Computed values

[DFT-r2SCAN] amorphous-phase InGaZnO4, Ga atom (bonded to 5 O; 3.53 Å from the defect) at an O vacancy holding one H (charge -1; as H on metal; the missing O was bonded to 2 Ga and 1 Zn; nearest metals In at 2.0 Å, In at 2.1 Å, In at 2.4 Å, Ga at 2.8 Å and Ga at 3.5 Å) (remark: not checked against measurements; a learned potential made the glass; it may ionize in a larger cell; metals trap two of the electrons, and in HSE06 such forms are almost never as stable as charge +1; without the cell's charged background, about 0.2 eV higher per unit of positive charge; with the core hole its sign may differ): Ga 1s BE shift (initial state only) vs. mean Ga BE of the defect-free film = 0.28 eV, initial-state Ga 1s core-level shift (CLS) from the same atom's binding energy in the pristine structure = 0.08 eV